[PBEsol] TiVMoIr [No. 216]: min. optical phonon freq. at Γ (imag. as negative) = 195.0 1/cm, electron-phonon coupling constant λ = 0.168, electron mean free path at 300 K = 17.87 nm
[rev-vdW-DF2] Pt2Si [No. 139], +2% uniaxial strain parallel to [001]: min. optical phonon freq. at Γ (imag. as negative) = 123.0 1/cm
[PBEsol] Nb4AuAlC2 [P-6m2]: min. optical phonon freq. at Γ (imag. as negative) = 72.79 1/cm, phonon contribution to the basal-plane electrical resistivity at 300 K = 17.63 uOhm cm, phonon-induced electrical resistivity in the c direction at 300 K = 78.16 uOhm cm, electron-phonon coupling constant λ = 0.300, electron mean free path at 300 K = 7.788 nm
[r2SCAN] RbYLuF7 [No. 38]: min. optical phonon freq. at Γ (imag. as negative) = 54.12 1/cm, mean electronic dielectric constant ε∞ = 2.133, zero-frequency electronic refractive index (directional average) = 1.461
[HSE06] HfAl3 [No. 221], P = 12 GPa: min. optical phonon freq. at Γ (imag. as negative) = 232.7 1/cm
[PBEsol] monoclinic Cu2GeS3, -0.75% biaxial strain parallel to (001): min. optical phonon freq. at Γ (imag. as negative) = 66.55 1/cm
[vdW-DF-cx] IrAu3 [No. 221]: min. optical phonon freq. at Γ (imag. as negative) = 103.6 1/cm
[r2SCAN] LiZn2GaS4 [I-42m], at 10 GPa: min. optical phonon freq. at Γ (imag. as negative) = 91.09 1/cm, mean electronic dielectric constant ε∞ = 5.155, zero-frequency electronic refractive index (directional average) = 2.271, Δn (ne − no) = 0.018
[PET-OMat-S (machine-learned potential)] ScAlPAs [No. 9]: min. optical phonon freq. at Γ (imag. as negative) = 84.77 1/cm
[HSE06] alpha-AgGaO2 [R-3m], +2% uniaxial strain along [11-20], other dimensions held: min. optical phonon freq. at Γ (imag. as negative) = 82.51 1/cm
[r2SCAN] Cs2PoBrCl5 [No. 107], +3% biaxial strain parallel to (100): min. optical phonon freq. at Γ (imag. as negative) = 21.96 1/cm, mean electronic dielectric constant ε∞ = 2.984, zero-frequency electronic refractive index (directional average) = 1.728
[PBEsol] VW2 [No. 139], applied [001]–[110] shear of +4.5%: min. optical phonon freq. at Γ (imag. as negative) = 164.7 1/cm